* Sr₄CuAg₃Zn₂ (No. 8): BEEF-vdW formation energy -0.25 eV/atom
* ordered Na₀.₈₇₅Li₀.₁₂₅O (No. 12): DFT (PBEsol) formation energy -1.11 eV/atom
* RaSr₃S₄ (No. 65): LDA+SOC formation energy -2.23 eV/atom
* SrMg₂Pt (No. 63): DFT-LDA (remark: doubtful: it includes the strain energy of another functional's geometry) formation energy -0.61 eV/atom
* La₂Cu₄AsP₂ (No. 20): r2SCAN meta-GGA formation energy -0.74 eV/atom
* Mo₇CrN₈ (No. 156): DFT (PBEsol) formation energy -0.60 eV/atom
* TiNbMoCo (Imm2): PET-OMat-S (machine-learned potential) formation energy -0.06 eV/atom
* Cd₂ZnSeTe₂ (No. 36): PET-OMAD-S (machine-learned potential) formation energy -0.45 eV/atom